First-principles data

Q: What does r²SCAN+rVV10 give for TaS3 (space group C2/m) (at 300 K)?
A: The median heat-carrier speed in the most thermally conductive direction is 2.3 km s⁻¹ and the median lifetime of the phonons responsible for heat conduction along the easiest heat-flow direction is 16 ps.

Task: estimate the r²SCAN+rVV10 result for hexagonal caesium magnesium bromide (space group P6₃/mmc) (T = 300 K).
Answer: median heat-carrier speed in the most thermally conductive direction 2.2 km s⁻¹ and median lifetime of the phonons responsible for heat conduction along the easiest heat-flow direction 2.0 ps

Task: estimate the r²SCAN+rVV10 result for monoclinic ordered Hf₀.₅Ti₀.₅S₃ (space group Pm) (T = 600 K).
Answer: median heat-carrier speed in the least thermally conductive direction 1.8 km s⁻¹ and median lifetime of the phonons responsible for heat conduction along the hardest heat-flow direction 33 ps

Q: What does r²SCAN+rVV10 give for monoclinic BaSiP₂ (space group C2/c) (T = 300 K)?
A: The median heat-carrier speed in the least thermally conductive direction is 1.9 km s⁻¹ and the median lifetime of the phonons responsible for heat conduction along the hardest heat-flow direction is 17 ps.

Task: estimate the r2SCAN meta-GGA result for monoclinic AgScW₂O₈ (space group C2/c) (T = 600 K).
Answer: median heat-carrier speed in the least thermally conductive direction 1.8 km s⁻¹ and median lifetime of the phonons responsible for heat conduction along the hardest heat-flow direction 4.4 ps

Q: What does r2SCAN meta-GGA give for CuPdTeO6 (space group C2/c) (at 600 K)?
A: The median heat-carrier speed in the most thermally conductive direction is 2.5 km s⁻¹ and the median lifetime of the phonons responsible for heat conduction along the easiest heat-flow direction is 4.6 ps.

Task: estimate the r2SCAN meta-GGA result for monoclinic Cu₂MoO₅ (space group C2/m) (T = 300 K).
Answer: median heat-carrier speed in the most thermally conductive direction 2.4 km s⁻¹ and median lifetime of the phonons responsible for heat conduction along the easiest heat-flow direction 4.2 ps

Task: estimate the r²SCAN+rVV10 result for orthorhombic CsTbSiS₄ (space group P2₁2₁2₁) (T = 300 K).
Answer: median heat-carrier speed in the most thermally conductive direction 1.3 km s⁻¹ and median lifetime of the phonons responsible for heat conduction along the easiest heat-flow direction 9.0 ps

Q: What does r2SCAN meta-GGA give for Rb2NaAl3F12 (space group P21/m) (at 300 K)?
A: The median heat-carrier speed in the most thermally conductive direction is 2.0 km s⁻¹ and the median lifetime of the phonons responsible for heat conduction along the easiest heat-flow direction is 0.78 ps.

Q: What does r²SCAN+rVV10 give for monoclinic TeSe₂ (space group C2) (T = 300 K)?
A: The median heat-carrier speed in the least thermally conductive direction is 0.95 km s⁻¹ and the median lifetime of the phonons responsible for heat conduction along the hardest heat-flow direction is 9.6 ps.

Task: estimate the r2SCAN meta-GGA result for orthorhombic Al₅P₃Se₃ (space group Pmm2) (T = 600 K).
Answer: median heat-carrier speed in the least thermally conductive direction 1.9 km s⁻¹ and median lifetime of the phonons responsible for heat conduction along the hardest heat-flow direction 22 ps

Q: What does r²SCAN+rVV10 give for tetragonal selenious anhydride (space group P4₂/mbc) (T = 300 K)?
A: The median heat-carrier speed in the least thermally conductive direction is 1.4 km s⁻¹ and the median lifetime of the phonons responsible for heat conduction along the hardest heat-flow direction is 5.8 ps.